| Compound | Symmetry | Theory | Formation energy of a compound per As atom by the RPA [eV] |
|---|---|---|---|
| As2 Ti1 | Pnma, orthorhombic | derived from the RPA on formation and cohesion (on PBEsol's orbitals) | -1.02 |